Computed values

cyclo[CH(O)CHCHCHCHCH]* → C<sub>6</sub>H<sub>6</sub>* + O* on W(110) was studied in rev-vdW-DF2 (remark: this method missed its lab check), where its E<sub>TS</sub> − E<sub>IS</sub>, with the adsorbed reactant as initial state equals 0.21 eV.
A C atom (in C6H14N; bonded to H, N and 2 C; C-N 1.48 Å, C-C 1.53 Å) of the adsorbed product of the step SiH3* → SiH2* + H* (earlier: SiH3(NiPr2) dissociates at its bond to NiPr2) on clean (101)-oriented anatase-type TiO<sub>2</sub> surface (surface coverage 0.86 nm⁻²) was studied in HSE06 ΔSCF on r²SCAN+rVV10 geometries (remark: its lab check passed, but had no case like this; the product may have lower forms), where its C 1s binding energy (referenced to the vacuum level of the adsorbate-free surface, calibrated to one measured line) equals 290.43 eV.
A surface O atom (bonded to Hf, and to Cl of the adsorbate; 0.6 Å above the adsorbate-free surface's top heavy atom) beside reacted ClF3 (split into ClF (on O) and 2 × F (on Hf)) on bare, unpassivated (001) surface of the monoclinic polymorph of HfO<sub>2</sub> (surface coverage 0.95 nm⁻²) was studied in PBEsol ΔSCF on r²SCAN+rVV10 geometries (remark: its lab check passed, but had no case like this; the surface is metastable, as it has a lower form; other products may be lower), where its O 1s binding energy (referenced to the vacuum level of the adsorbate-free surface, calibrated to one measured line) equals 538.31 eV and its O 1s CLS relative to the substrate component equals 2.13 eV.
An O atom (bonded to 3 Ga; to 4 Ga without the defect; 3.94 Å from the defect) at two interstitial H from a split H2 (charge 0; as one H on metal and a hydroxyl; the metals nearest to either H are Ga at 1.6 Å, Ga at 2.4 Å, Ga at 2.5 Å, Zn at 2.8 Å and Ga at 3.0 Å) in amorphous Ga-Zn-O with Ga:Zn = 5:1 was studied in r2SCAN (remark: not checked against measurements; a learned potential made the glass; with the core hole its sign may differ), where its initial-state ΔBE(O 1s) vs. the O mean in the defect-free film equals -0.25 eV and its initial-state contribution to the O 1s binding energy shift, referenced to the same atom with no defect present equals -0.52 eV.
An N atom (bonded to 3 Ga at 1.93 to 1.95 Å and 1 Ge at 2.03 Å; bonded to the added Ge; 1.6 Å into the GaN from the interface at the Ga face (0001) of GaN) at a Ga dangling bond (backed by three N) with Ge in place of the Ga (charge 0; 0.6 Å into the GaN from the interface at the Ga face (0001) of GaN) in a stack of GaN(0001)–Al<sub>2</sub>SiO<sub>5</sub> interface structure was studied in HSE06 ΔSCF (remark: atoms' shifts narrowly missed their lab check; one small model of the interface), where its N 1s BE shift (reference: mean line position inside defect-free GaN) equals -0.01 eV.
gaseous CuH2 (name: copper dihydride) was studied in binary-encounter-Bethe (BEB) theory on G0W0 levels//ωB97X-D3(BJ) (remark: not checked against measurements), where its total ionization cross section at an incident electron energy of 70 eV equals 4.14 Å², its total ionization cross section at an incident electron energy of 100 eV equals 4.35 Å², its total ionization cross section at an incident electron energy of 200 eV equals 4.11 Å², its total ionization cross section at an incident electron energy of 500 eV equals 2.94 Å² and its total ionization cross section at an incident electron energy of 1000 eV equals 1.97 Å².
Within HSE06 + a hydrogenic model with r²SCAN's band mass, a lithium interstitial defect in gamma-InSe (remark: a lower state may be missing; this method missed its lab check) is found to have a (0/+) donor level above the valence band of 1.13 eV and a (0/+) donor level below the conduction band of 0.02 eV.
Si–N bond cleavage in the silicon nitride cluster model Si(NH<sub>2</sub>)F<sub>2</sub>-NHSiH<sub>3</sub> by two HF molecules in aqueous solution (microsolvated by 3 additional H2O, c(preassociated etchant) = 1 mol/L, associative path) was studied in PBE0-D3(BJ)/SMD//B3LYP-D4 (remark: this method missed its lab check; the change with temperature is unreliable; probably overstates the barrier, as another protonated group would leave first; rough, as its top isn't a saddle; ωB97M-V's Si-N barriers are far below those from measured etch rates), where its common logarithm of the transition-state theory (TST) rate per bond per second with 1 molar pre-associated etchant at 80 °C equals 5.9.
gaseous Si(OMe)3(OtBu) (name: (tert-butoxy)trimethoxysilane) was studied in binary-encounter-Bethe (BEB) theory on G0W0 levels//ωB97X-D3(BJ) (remark: this method missed its lab check), where its peak total electron-impact ionisation cross-section equals 30.2 Å².
Within rev-vdW-DF2, the band of the O-H stretch of hydrogen-bonded OH bonded to Si (the higher in wavenumber of 2 such; one mode per cell) at the reacting site after the step (O)2Hf(NEtMe)2* + H2O → (O)2Hf(NEtMe)(OH)* + HNEtMe (earlier: Hf(NEtMe)4 binds at O-H and loses NEtMe as HNEtMe, then the grafted group loses NEtMe as HNEtMe to another O-H) on amorphous SiO<sub>2</sub> with 4.1 OH/nm² (supercell cross-section 1.5 nm²) (remark: not checked against measurements; one small patch, and a learned potential made the glass; the product may have lower forms) is found to have an integrated IR absorption intensity per cell, polarised along the surface normal of 11 km/mol.
Within r²SCAN on r²SCAN+rVV10 geometries, a C atom (bonded to 3 H and N; C-N 1.38 Å; one of 3 alike) of intact adsorbed Al(NMe2)3 on (2×2) phase of fcc-site O on Ir(111) at 1/4 ML coverage (surface coverage 0.98 nm⁻²) is found to have a ground-state QTAIM charge of C of 0.43 e, an atoms-in-molecules (AIM) charge on C with the core vacancy present and its charge counted of -0.69 e and a ΔN<sub>Bader</sub> of the adsorbate (core-hole state minus ground state, overestimates charge transfer) of 0.67.
A Zn atom (bonded to 4 O; 2.35 Å from the defect) (the higher in coupling of 2 such) at interstitial H (charge -1; as a hydroxyl; nearest metals Zn at 2.3 Å, Zn at 2.3 Å, Zn at 2.6 Å, In at 2.6 Å and In at 2.6 Å) in amorphous In-Zn-O with In:Zn = 1:5 was studied in LAK on r²SCAN geometries (remark: such values missed their lab check; a learned potential made the glass; metals trap two of the electrons, and in HSE06 such forms are almost never as stable as charge +1; the sign means little, as η is near 1), where its ⁶⁷Zn quadrupole coupling constant (C_Q) equals 20.6 MHz.
Within RPBE//rev-vdW-DF2, the reaction CH3CH2I* → C2H5* + I* on Mo(110) precovered with 2.7 CH2CHCH2 per nm² (1.12 nm² cell) (remark: not checked against measurements) is found to have a Δ<sub>r</sub>E for separately adsorbed species of -1.50 eV.
The oxygen self-interstitial adjacent to tin incorporated on the gallium sublattice in beta-Ga<sub>2</sub>O<sub>3</sub> (charge 0, spin 1/2, on the Ga site with 6 O at a mean 2.00 Å, about C1 symmetry, nucleus: Ga with 5 O at 1.86 to 2.01 Å, 2.01 Å from the atom with the most spin) was studied in HSE06 (remark: this charge is never the stable one; the isotropic part lacks core polarization), where its smallest-magnitude principal value of the ⁶⁹Ga hyperfine tensor equals -79.9 MHz, its intermediate-magnitude principal value of the ⁶⁹Ga hyperfine tensor equals -80.7 MHz and its principal value of A(⁶⁹Ga) with the greatest magnitude equals -85.7 MHz.
Within B2GP-PLYP-D3(BJ)//ωB97X-D3(BJ), the gas-phase dissociative ionization e⁻ + Zn(SMe)2 → Zn(SMe) + SMe⁺ (rearranged) + 2 e⁻ (remark: not checked against measurements) is found to have a thermochemical threshold at 0 K of 11.15 eV.
Within r2SCAN, the Ru impurity in a Σ7 [-111](321) symmetric tilt boundary of FCC Cu (solute in place of Cu, solute density per area 1.05 nm⁻²) is found to have a smallest distance between an ruthenium atom and any copper atom of 2.51 angstrom, a Bader charge on the ruthenium solute of -0.13 e and an additional expansion perpendicular to the boundary plane vs. the clean boundary of 0.00 angstrom.
Brittle cleavage parallel to the (111) crystallographic plane of TaC [Fm-3m] (fracture surfaces ending in C and Ta layers respectively, originally 1.29 Å apart) was studied in r2SCAN (remark: not checked against measurements; may depend on the slab's thickness; r2SCAN probably overstates the clean faces' magnetism), where its relaxed W<sub>sep</sub> (1×1 cell, total for the two surfaces) equals 8.57 J m-2.
gaseous Co(SiCl3)(CO)3 was studied in r²SCAN-D4//ωB97X-D3(BJ), where its triplet energy relative to the singlet state equals 61.7 kJ/mol.
A fluorine interstitial defect adjacent to a substitutional boron dopant in Ge (at the measured lattice, charge 0, Cs symmetry, local vibrational mode: the 2nd highest of 4, an asymmetric Ge-B-Ge stretch) was studied in r2SCAN, where its fractional contribution of the defect's boron atom to the kinetic energy of the mode equals 0.93, its kinetic energy fraction of the mode localized on the larger contributor of the 2 Ge neighbors at 2.13 Å from the defect B equals 0.03, its lesser of the fractional contributions to the mode kinetic energy from the 2 Ge neighbours 2.13 Å away from the B of the defect equals 0.03 and its tilt of the defect B atom's oscillation direction away from ⟨110⟩ equals 3 degrees.
Germanium incorporated on the zinc sublattice in ZnSe (lowest-energy configuration for each charge state) was studied in HSE06 (remark: not checked against measurements), where its shift of the defect formation energy on -1.5% hydrostatic volume change, q = +1, Fermi level pinned at the valence band maximum equals 69 meV, its shift of the defect formation energy on +1.5% hydrostatic volume change, q = +1, Fermi level pinned at the valence band maximum equals -67 meV, its formation enthalpy change of the defect in charge state +1 with -2% equibiaxial strain in the (001) plane, Fermi energy at the valence-band edge equals 133 meV, its formation enthalpy change of the defect in charge state +1 with +2% equibiaxial strain in the (001) plane, Fermi energy at the valence-band edge equals 18 meV, its ΔE^f (q = +1, E<sub>F</sub> = E<sub>v</sub>, σ ∥ [110], ε = -1%) equals 63 meV and its ΔE^f (q = +1, E<sub>F</sub> = E<sub>v</sub>, σ ∥ [110], ε = +1%) equals 4 meV.
Yttrium incorporated on the zirconium sublattice adjacent to scandium incorporated on the hafnium sublattice in HfZrO<sub>4</sub> [Pc] (polar orthorhombic phase, Hf and Zr in alternate (001) planes, charge -1, spin 1/2, about C1 symmetry, nucleus: O with 2 Hf at 2.04 to 2.24 Å and 1 Zr at 2.18 Å, 2.45 Å from the atom with the most spin) was studied in HSE06 (remark: this charge is never the stable one), where its a<sub>iso</sub>(¹⁷O) equals -27.5 MHz, its ¹⁷O anisotropic HFCC A<sub>aniso</sub> (A∥ = A<sub>iso</sub> + 2A_aniso) equals -26.1 MHz, its e²qQ/h for ¹⁷O equals -2.55 MHz, its η equals 0.82, its net unpaired spin inside the atomic Voronoi polyhedron equals 0.154 electrons and its s contribution to the site's PAW-sphere spin magnetisation equals 0.005 electrons.
H<sub>3</sub>O⁺-mediated Si–O bond hydrolysis in Si(OSiH<sub>3</sub>)(OH)<sub>2</sub>–OSiH<sub>3</sub> (SiO<sub>2</sub> cluster model) in aqueous solution (4 additional explicit water molecules, 1 M etchant, associative mechanism) was studied in PBE0-D3(BJ)/SMD//B3LYP-D4 (remark: this method missed its lab check; probably too high, as the hydronium must stay beside the bond), where its effective activation Gibbs energy at 25 °C (maximum rise above the lowest preceding minimum, reactants included) equals 83.2 kJ/mol and its log₁₀(k<sub>TST</sub>/s⁻¹) per bond (25 °C, [etchant] = 1 M) equals -1.8.
Within RPBE on r²SCAN geometries, vacancy-mediated zinc diffusion in MoC [P-6m2] (Mo-site substitutional–vacancy pair, vacancy also on the Mo site) (remark: the same calculation in r2SCAN missed its lab check) is found to have an activation energy for diffusion with a frozen-in vacancy concentration of 2.15 eV.
Within RPBE-D3(0) on r²SCAN+rVV10 geometries, an individual C atom on an unsupported graphene layer without defects (remark: r2SCAN+rVV10 missed the one such barrier measured; bonds of the sheet break open; the atom probably desorbs more easily than it passes; changing places with one of the sheet's atoms may be far easier; changing places with one of the sheet's atoms is probably far easier; partly strain, at r2SCAN+rVV10's lattice constant) is found to have an activation energy for crossing the sheet from the site where it lands of 2.64 eV.
A freestanding 2.2-nm-thick (110)-oriented thin film of Os<sub>2</sub>Al<sub>3</sub> [I4/mmm] (thickness of 10 atomic planes) was studied in PBEsol on rescaled r²SCAN geometries (remark: this method missed its lab check on elements' work functions), where its electron work function equals 4.92 eV.
Within RPBE//rev-vdW-DF2, the elementary step Al(CH<sub>3</sub>)Cl<sub>2</sub>* → Al(CH<sub>3</sub>)Cl* + Cl* over Al/Co-terminated CoAl(110) with 13.2 Al adatoms per nm² (cell cross-section 0.91 nm^2) (remark: the saddle has no imaginary mode on a rigid slab; the clean surface was searched harder than the layer; a reactant or product has no intact minimum; the clean surface's value is doubtful; further bonds break past the saddle) is found to have a TS energy shift, covered minus clean surface, gas-referenced of -0.06 eV.
Lanthanum incorporated on the zirconium sublattice adjacent to hafnium incorporated on the zirconium sublattice in monoclinic ZrO<sub>2</sub> [P2<sub>1</sub>/c] (charge -1, atom: O with 2 Zr at 2.13 to 2.20 Å, 1 Hf at 2.14 Å and 1 La at 2.33 Å, 2.1 Å from the defect) was studied in r²SCAN ΔSCF (remark: such values missed their lab check), where its O 1s core-level shift relative to the same site in the perfect crystal equals -0.25 eV, its O 1s core-level shift with respect to the site-averaged pristine bulk value equals -0.03 eV, its initial-state contribution to the O 1s core-level shift relative to the same site in the perfect crystal equals -0.34 eV and its final-state relaxation contribution to the O 1s BE shift from the perfect-lattice value at the same site equals 0.09 eV.
An O atom (bonded to 1 In and 3 Zn; 3.37 Å from the defect) at an O vacancy (charge +2; the missing O was bonded to 1 In, 1 Ga and 2 Zn; nearest metals Zn at 2.1 Å, Zn at 2.3 Å, In at 2.4 Å, Ga at 2.4 Å and Zn at 3.3 Å) in amorphous In-Ga-Zn oxide (In:Ga:Zn = 2:1:3) was studied in r2SCAN (remark: such values missed their lab check; a learned potential made the glass), where its ¹⁷O NMR quadrupolar coupling parameter C_Q equals 2.59 MHz and its quadrupole asymmetry parameter η equals 0.80.
BP (F-43m) with Te on 1.56% of the P sites (6.7×10²⁰ cm⁻³) (periodic array of neutral dopants, at the undoped r2SCAN lattice, no spin-orbit coupling) was studied in LAK on r²SCAN geometries (remark: not checked against measurements), where its E<sub>F</sub> relative to the CB edge (undoped host, equal number of excess electrons, jellium countercharge) equals 0.188 eV.
Within rev-vdW-DF2 on r²SCAN+rVV10 geometries, the reaction Si-CH3 + HBr → Si-Br + CH4 of one molecule with one Si-CH3 bond in organosilicate glass (SiCOH) with CH3/Si = 1 (Si<sub>22</sub>C<sub>22</sub>O<sub>33</sub>H<sub>66</sub> model) (at a representative bond of 1.84 Å, the attacked Si has O at 1.63, 1.63 and 1.63 Å and C at 1.84 Å, the leaving C has 3 H and 1 Si at angles of 111°, 111°, 111° to the bond) (remark: not checked against measurements; the glass is a bond-switching model) is found to have a pre-reaction complex (PRC) formation energy from the free gas molecule and the empty glass host of -0.07 eV.
Gd on Bi's site in rhombohedral Bi2Te3 [R-3m] was studied in r²SCAN+rVV10 with HSE06 band edges (remark: this method missed its lab check), where its sole stable charge state equals 0.00 e.
gaseous W(C2HF6P)(CO)5 (C2HF6P has SMILES FC(F)(F)PC(F)(F)F) (from the solid, SG P-1, 2 formula units in the primitive cell) was studied in rev-vdW-DF2, where its minimum harmonic wave number equals 5 1/cm.